Calculated properties

PBEsol run on monoclinic ordered HfSnS3.5Se0.5 (Cm), +1% uniaxial strain parallel to [001] finished: E_strained − E_unstrained = 0.386 meV atom⁻¹, axial stress under uniaxial loading (tensile positive) = 0.609 GPa
rigid-ion Morse (force field) run on cubic SrTiO3, +0.8% uniaxial strain parallel to [110] finished: E_strained − E_unstrained = 0.601 meV atom⁻¹, axial stress under uniaxial loading (tensile positive) = 1.987 GPa
MACE-MPA-0+D3(BJ) (machine-learned potential) run on trigonal ordered MoS0.25Se1.75 (P3m1), biaxial ε_∥ = -3.6%, (0001) plane finished: E_strained − E_unstrained = 40.82 meV atom⁻¹, mean in-plane stress σ_∥ (positive = tensile) = -9.639 GPa
MACE-MPA-0 (machine-learned potential) run on Zr4Al3C6 (P63/mmc), +1.5% uniaxial strain along [0001] finished: E_strained − E_unstrained = 2.746 meV atom⁻¹, axial stress under uniaxial loading (tensile positive) = 4.702 GPa
PET-OMat-S (machine-learned potential) run on In2YAl3N6 (Cm), -1% biaxial strain in the (001) plane finished: E_strained − E_unstrained = 2.145 meV atom⁻¹, mean in-plane stress σ_∥ (positive = tensile) = -2.571 GPa
PBE+D3(BJ) run on CsH2PO4 (P21), -1.6% biaxial strain in the (001) plane finished: E_strained − E_unstrained = 1.520 meV atom⁻¹, mean in-plane stress σ_∥ (positive = tensile) = -1.032 GPa
PBE run on orthorhombic ordered Ge0.5Si0.5O2 (Cmmm), +2.4% [100] uniaxial strain, lateral dimensions fixed finished: E_strained − E_unstrained = 7.233 meV atom⁻¹, axial stress under uniaxial loading (tensile positive) = 10.93 GPa
SevenNet-0 (machine-learned potential) run on monoclinic In2 N7 Sc5 (C2/m), biaxial ε_∥ = +1.6%, (010) plane finished: E_strained − E_unstrained = 6.493 meV atom⁻¹, mean in-plane stress σ_∥ (positive = tensile) = 5.413 GPa